crystal	symmetry	case	method	remark	result
CHCCHCC* → CHCCH* + C2* on Mo(110)	-	-	r2SCAN+rVV10//rev-vdW-DF2	not checked against measurements	reaction energy E$_{rxn}$, non-interacting separate adsorbates -0.61 eV
monoclinic ZrO2	P21/c	Fe on Zr's site, charge +2, spin 3, about C1 symmetry, nucleus: Zr with 7 O at 2.04 to 2.28 Å, 3.13 Å from the atom with the most spin	DD-PBE0 on HSE06 geometries	-	net spin within the atom's Voronoi cell 0.001 electrons
Si(100)-(2×1):Br with one Br on each dimer atom	-	etch step (*Si)2(*SiBr)SiBr + HBr(g) → (*Si)(*SiBr)SiBr2 + *SiH (HBr breaking the Si-Si back bond), surface unit cell of 1.18 nm²	rev-vdW-DF2//r2SCAN+rVV10	not checked against measurements; other bonds change too; the product probably lies well above its usual form	reaction energy from the separated reactants to the product 1.03 eV
O vacancy with 2 N replacing 2 neighboring O near the a-SiO$_2$/a-InGaZnO$_4$ interface (model 2)	-	z = 3.2 Å into amorphous InGaZnO$_4$, with z = 0 at interface 1	HSE06	one site in one model; the defect moves or rebonds away from this site; this method missed its lab check	a$_{iso}$ (14N, atom with the most spin, q = +3) 28.1 MHz
hcp Ru(0001) / Si-terminated fluorite CoSi2(111) junction	-	layers listed bottom to top, 13:7 commensurate supercell, up to 1% strain, close-packed directions misaligned by 5° between successive crystals	r2SCAN + Landauer transport	this method missed its lab check on sharp joins of pure metals; an idealized interface	areal resistance 1.64 fΩ m²; ⟨R⟩ for electrons impinging from the bottom Ru lead 76.5 %; mean electron reflection probability, upper CoSi$_2$ side 52.4 %; area-normalised Landauer conductance, G/A 0.3926 ×10¹⁵ S/m²
a-InGaZnO$_4$ (6.9 OH/nm²)	-	surface Zn atom (bonded to 4 O, and to F of the adsorbate; 1.3 Å below the adsorbate-free surface's top heavy atom) beside reacted F2 (split into F (on Ga and Zn) and F (on Ga)), surface concentration Γ = 0.86 nm⁻²	r2SCAN+rVV10	one small patch, and a learned potential made the glass; the surface is metastable, as it has a lower form; other products may be lower	smallest bond length d(Zn–O) 1.95 Å; length of the longest zinc–oxygen bond 2.10 Å; Zn–F bond length to the adsorbate 2.09 Å
amorphous multicomponent oxide with In, Ga and Zn cations in a mole ratio of 10:1:1	-	O atom (bonded to 3 In and 1 Zn; 3.10 Å from the defect) at an O vacancy holding one H (charge -1; as H on metal; the missing O was bonded to 3 In; nearest metals Ga at 1.6 Å, In at 2.1 Å, In at 2.1 Å, In at 2.2 Å and In at 3.9 Å)	LAK on r2SCAN geometries	such values missed their lab check; a learned potential made the glass; it may ionize in a larger cell; metals trap two of the electrons, and in HSE06 such forms are almost never as stable as charge +1	¹⁷O QCC (C_Q) 2.15 MHz
pseudomorphic Al$_{0.5}$Ga$_{0.5}$N layer on a GaN(0001) substrate	-	mean line of the regular Ga atoms inside the GaN in a stack	PBEsol on HSE06 geometries	one small model of the interface; the alloy is an ordered stand-in	σ of the initial-state Ga 2p core-level shifts over atoms 0.04 eV
gas-phase reaction CuCp(thf) → CuCp + THF	-	thf: tetrahydrofuran	a collision-limit estimate on CCSD(T)//PBE0-D3(BJ)	not checked against measurements	log10(k∞,max/s⁻¹) at 200 °C 4.7; log10(k∞,max/s⁻¹) at 300 °C 7.0; log10(k∞,max/s⁻¹) at 400 °C 8.7
decomposition of adsorbed CCCC to adsorbed CCC and adsorbed atomic carbon on Si-terminated NbSi$_2$(10$\bar{1}$2)	-	-	rev-vdW-DF2	the surface itself rearranges	C–C distance at the transition state (breaking bond) 1.92 Å; imaginary frequency of the transition state (magnitude, rigid slab) 413 cm-1; Bader charge on the adsorbate in the transition state (net) -4.76 e; ZPE(TS) − ZPE(reactant state) -0.07 eV
gas-phase dissociative ionization e⁻ + Hf(OtBu)3 → Hf(OtBu)2⁺ + OtBu + 2 e⁻	-	-	B2GP-PLYP-D3(BJ)//ωB97X-D3(BJ)	not checked against measurements	thermodynamic threshold energy at 0 K 10.91 eV
indium zinc oxide (amorphous, 1 In per 1 Zn)	-	O atom (bonded to 2 In and 2 Zn; 3.95 Å from the defect) at an O vacancy holding two H (charge +2; as one H on metal and a hydroxyl; the missing O was bonded to 2 In and 1 Zn; nearest metals Zn at 1.9 Å, In at 2.0 Å, In at 2.3 Å, In at 3.2 Å and In at 3.4 Å)	LAK on r2SCAN geometries	such values missed their lab check; a learned potential made the glass	¹⁷O QCC (C_Q) 2.42 MHz
butanal adsorbed on α-cristobalite SiO2(101) with 2.4 OSiMe3 and 2.4 OH per nm²	-	undissociated, 0.61 molecules/nm²	r2SCAN+rVV10	distant slab atoms move, so it may depend on the cell's size; one of several forms of this termination; at best metastable, as a reacted form is lower in r2SCAN+rVV10	shortest hydrogen bond donated by surface O-H groups, H···O distance 1.69 Å; largest change in d(C–O) from the free to the adsorbed molecule 0.015 Å; largest Δd(C-C) on adsorption 0.013 Å; largest change in d(C–H) from the free to the adsorbed molecule -0.010 Å
amorphous multicomponent oxide with In, Ga and Zn cations in a mole ratio of 5:1:3	-	O atom (bonded to 2 In, 1 Ga and 1 Zn; 3.82 Å from the defect) at an O vacancy (charge +2; the missing O was bonded to 3 In and 1 Zn; nearest metals In at 2.3 Å, In at 2.3 Å, Zn at 2.6 Å, In at 2.6 Å and In at 3.7 Å)	HSE06 on r2SCAN geometries	such values missed their lab check; a learned potential made the glass	¹⁷O QCC (C_Q) 2.06 MHz
HCl adsorbed at the (011) face of IrSi with Si termination (axis convention b < a < c)	-	-	rev-vdW-DF2	-	length of the Cl–H bond in the adsorbed state 1.33 Å
the aqueous equilibrium [WO2F2(H2O)2] + HF ⇌ [WOF3(OH)(H2O)] + H2O	-	-	PBE0-D3(BJ)/SMD//B3LYP-D4 with 12 explicit outer waters	not checked against measurements, and ωB97M-V/SMD's mean absolute error on binding constants is 1.8 log units	log K$_{eq}$ at 25 °C -0.4